{"compound": "SbVS4", "space_group": "P63/mmc, No. 194", "system": "non-spin-polarized", "method": "vdW-DF-cx", "remark": "doubtful: it includes the strain energy of another functional's geometry", "energy difference E − E_FM (reference initialized as FM) [meV per V atom]": 54.20}
{"compound": "VNbO4", "space_group": "P-421m, No. 113", "system": "non-spin-polarized", "method": "PBE+U", "remark": "doubtful: it includes the strain energy of another functional's geometry", "energy difference E − E_FM (reference initialized as FM) [meV per V atom]": 1478}
{"compound": "AuVO2", "space_group": "R-3m, No. 166", "system": "non-spin-polarized", "method": "GGA-PBEsol", "remark": "doubtful: it includes the strain energy of another functional's geometry", "energy difference E − E_FM (reference initialized as FM) [meV per V atom]": 49.97}
{"compound": "VHfSSe3", "space_group": "P3m1, No. 156", "system": "non-spin-polarized", "method": "vdW-DF-cx", "remark": "doubtful: it includes the strain energy of another functional's geometry", "energy difference E − E_FM (reference initialized as FM) [meV per V atom]": 118.1}
{"compound": "VSnTe4", "space_group": "P3m1, No. 156", "system": "non-spin-polarized", "method": "DFT-LDA", "remark": "doubtful: it includes the strain energy of another functional's geometry", "energy difference E − E_FM (reference initialized as FM) [meV per V atom]": 181.4}
{"compound": "V2STe2", "space_group": "P-6m2, No. 187", "system": "non-spin-polarized", "method": "optB86b-vdW", "remark": "doubtful: it includes the strain energy of another functional's geometry", "energy difference E − E_FM (reference initialized as FM) [meV per V atom]": 70.65}
{"compound": "HfVO4", "space_group": "I-4m2, No. 119", "system": "non-spin-polarized", "method": "LAK", "remark": "doubtful: it includes the strain energy of another functional's geometry", "energy difference E − E_FM (reference initialized as FM) [meV per V atom]": 323.1}
{"compound": "cubic SrVO3", "space_group": "Pm-3m, No. 221", "system": "non-spin-polarized", "method": "RPBE", "remark": "doubtful: it includes the strain energy of another functional's geometry", "energy difference E − E_FM (reference initialized as FM) [meV per V atom]": 18.23}
{"compound": "VTaO4", "space_group": "I-4m2", "system": "spins alternating (001) planes", "method": "r2SCAN meta-GGA", "remark": "doubtful: it includes the strain energy of another functional's geometry", "energy difference E − E_FM (reference initialized as FM) [meV per V atom]": -0.61}
{"compound": "WVO4", "space_group": "P21/c, No. 14", "system": "alternating spin-up and spin-down (001) planes", "method": "PBE+U", "remark": "doubtful: it includes the strain energy of another functional's geometry", "energy difference E − E_FM (reference initialized as FM) [meV per V atom]": 196.2}
{"compound": "α-VSO5", "system": "non-spin-polarized", "method": "r²SCAN+rVV10", "remark": "doubtful: it includes the strain energy of another functional's geometry", "energy difference E − E_FM (reference initialized as FM) [meV per V atom]": 683.2}
{"compound": "InVTe4", "space_group": "P-6m2, No. 187", "system": "non-spin-polarized", "method": "DFT-LDA", "energy difference E − E_FM (reference initialized as FM) [meV per V atom]": -0.01}
{"compound": "WHfV2O8", "space_group": "Cmmm, No. 65", "system": "alternating spin-up and spin-down (001) planes", "method": "vdW-DF", "remark": "doubtful: it includes the strain energy of another functional's geometry", "energy difference E − E_FM (reference initialized as FM) [meV per V atom]": 150.5}
{"compound": "Ba2SbVO6", "space_group": "P4/mmm", "system": "no spin", "method": "LAK", "remark": "doubtful: it includes the strain energy of another functional's geometry", "energy difference E − E_FM (reference initialized as FM) [meV per V atom]": 738.7}
{"compound": "rutile vanadium dioxide", "system": "non-spin-polarized", "method": "GGA-PBE", "remark": "doubtful: it includes the strain energy of another functional's geometry", "energy difference E − E_FM (reference initialized as FM) [meV per V atom]": 81.23}
{"compound": "CsVI3", "space_group": "P63/mmc, No. 194", "system": "non-spin-polarized", "method": "rSCAN", "remark": "doubtful: it includes the strain energy of another functional's geometry", "energy difference E − E_FM (reference initialized as FM) [meV per V atom]": 2119}
{"compound": "Hf3VCN3", "space_group": "Amm2", "system": "no spin", "method": "r2SCAN meta-GGA", "remark": "doubtful: it includes the strain energy of another functional's geometry", "energy difference E − E_FM (reference initialized as FM) [meV per V atom]": 272.6}
{"compound": "V2AgO4", "space_group": "I41/amd, No. 141", "system": "non-spin-polarized", "method": "RPBE", "remark": "doubtful: it includes the strain energy of another functional's geometry", "energy difference E − E_FM (reference initialized as FM) [meV per V atom]": 333.3}
{"compound": "PbVO3", "space_group": "P4mm, No. 99", "system": "non-spin-polarized", "method": "WC", "remark": "doubtful: it includes the strain energy of another functional's geometry", "energy difference E − E_FM (reference initialized as FM) [meV per V atom]": -188.7}
{"compound": "CrVO4-type PVO4", "space_group": "Cmcm, No. 63", "system": "non-spin-polarized", "method": "LAK", "remark": "doubtful: it includes the strain energy of another functional's geometry", "energy difference E − E_FM (reference initialized as FM) [meV per V atom]": 1428}
{"compound": "CsVBr3", "space_group": "P63/mmc, No. 194", "system": "non-spin-polarized", "method": "r2SCAN meta-GGA", "remark": "doubtful: it includes the strain energy of another functional's geometry", "energy difference E − E_FM (reference initialized as FM) [meV per V atom]": 1899}
{"compound": "CaVS3", "space_group": "P4mm", "system": "spins alternating (001) planes", "method": "DFT-LDA", "remark": "doubtful: it includes the strain energy of another functional's geometry", "energy difference E − E_FM (reference initialized as FM) [meV per V atom]": 17.09}
{"compound": "WVSe4", "space_group": "P21/c", "system": "no spin", "method": "r²SCAN+rVV10", "remark": "doubtful: it includes the strain energy of another functional's geometry", "energy difference E − E_FM (reference initialized as FM) [meV per V atom]": 340.1}
{"compound": "ZrVS4", "space_group": "Pc", "system": "no spin", "method": "GGA-PBE", "remark": "doubtful: it includes the strain energy of another functional's geometry", "energy difference E − E_FM (reference initialized as FM) [meV per V atom]": 245.5}